Calculated properties

monoclinic GeSiO4 (space group P2, #3) by mBJ -> effective mass of electrons 0.64 m0
tetragonal Ge4Se3Te (space group P4mm, #99) by rev-vdW-DF2 -> effective mass of electrons 0.20 m0
rhombohedral sodium niobate (space group R3c, #161), +1.5% [0001] uniaxial strain by DFT (PBE) -> effective mass of electrons 1.01 m0
rhombohedral Be2RbBO3F2 (space group R32, #155), constrained to the CsBe2BO3F2 lattice by DFT (PBEsol) -> effective mass of electrons 0.56 m0